{"compound": "ScMgZr2", "space_group": "No. 99", "method": "r²SCAN", "formation energy [eV/atom]": 0.01}
{"compound": "YSc3Mg12", "space_group": "No. 123", "method": "r²SCAN", "formation energy [eV/atom]": -0.04}
{"compound": "Y5Pt2As", "space_group": "No. 140", "method": "r²SCAN", "formation energy [eV/atom]": -1.11}
{"compound": "Y6Sn5", "space_group": "No. 72", "method": "r²SCAN", "formation energy [eV/atom]": -0.86}
{"compound": "CaLa6Mg5", "space_group": "No. 65", "method": "r²SCAN", "formation energy [eV/atom]": -0.08}
{"compound": "ordered LaSn2.5Ge0.5", "space_group": "No. 107", "method": "r²SCAN", "formation energy [eV/atom]": -0.53}
{"compound": "V3O(PO4)3", "space_group": "P21/m", "method": "r2SCAN+U", "formation energy [eV/atom]": -2.46}
{"compound": "CsNaTeCl6", "space_group": "No. 149", "method": "r2SCAN+rVV10", "formation energy [eV/atom]": -1.45}
{"compound": "SrMg3Ag2", "space_group": "P6/mmm", "method": "r²SCAN", "formation energy [eV/atom]": -0.21}
{"compound": "Na2ICl", "space_group": "R-3m", "method": "r2SCAN+rVV10", "formation energy [eV/atom]": -1.77}
{"compound": "Ca5Cu2Zn", "space_group": "No. 140", "method": "r²SCAN", "formation energy [eV/atom]": -0.12}
{"compound": "RbIn3Br6", "space_group": "No. 14", "method": "r2SCAN+rVV10", "formation energy [eV/atom]": -1.09}
{"compound": "AgBi2S4", "space_group": "No. 227", "method": "r2SCAN+rVV10", "formation energy [eV/atom]": -0.26}
{"compound": "Cu5GaGe", "space_group": "No. 63", "method": "r²SCAN", "formation energy [eV/atom]": 0.02}
{"compound": "KCaVCl6", "space_group": "No. 163", "method": "r2SCAN+U+rVV10", "formation energy [eV/atom]": -2.07}
{"compound": "CaBiF5", "space_group": "No. 15", "method": "r²SCAN", "formation energy [eV/atom]": -3.17}
{"compound": "VWMo2", "space_group": "No. 123", "method": "r²SCAN", "formation energy [eV/atom]": -0.10}
{"compound": "Zr3Cu3Zn8", "space_group": "Immm", "method": "r²SCAN", "formation energy [eV/atom]": -0.24}
{"compound": "Zr4PdAl", "space_group": "No. 97", "method": "r²SCAN", "formation energy [eV/atom]": -0.41}
{"compound": "Mo4InGaC2", "space_group": "No. 187", "method": "r²SCAN", "formation energy [eV/atom]": -0.07}
{"compound": "La2Mo2C3", "space_group": "No. 12", "method": "r²SCAN", "formation energy [eV/atom]": -0.27}
{"compound": "LuSc2N3", "space_group": "No. 164", "method": "r²SCAN", "formation energy [eV/atom]": -2.12}
{"compound": "CuCrTeO6", "space_group": "No. 102", "method": "r2SCAN+U", "formation energy [eV/atom]": -1.35}
{"compound": "BaMgSb2", "space_group": "No. 139", "method": "r2SCAN+rVV10", "formation energy [eV/atom]": -0.93}
{"compound": "CsErMnBr6", "space_group": "No. 149", "method": "r2SCAN+U+rVV10", "formation energy [eV/atom]": -1.82}
{"compound": "YPd15Sb4", "space_group": "P4/mmm", "method": "r²SCAN", "formation energy [eV/atom]": -0.46}
{"compound": "Ag3Sc3TiTe8", "space_group": "No. 166", "method": "r2SCAN+rVV10", "formation energy [eV/atom]": -0.83}
{"compound": "SrPt2GaGe", "space_group": "No. 129", "method": "r²SCAN", "formation energy [eV/atom]": -0.90}
{"compound": "Rb2Tl2CdF6", "space_group": "No. 12", "method": "r²SCAN", "formation energy [eV/atom]": -2.38}
{"compound": "LiAc6Si2S14", "space_group": "No. 143", "method": "r2SCAN+rVV10", "formation energy [eV/atom]": -2.01}
{"compound": "Y2Pt2In", "space_group": "No. 65", "method": "r²SCAN", "formation energy [eV/atom]": -1.15}
{"compound": "Cs3LiPu2S6", "space_group": "No. 12", "method": "r2SCAN+rVV10", "formation energy [eV/atom]": -1.69}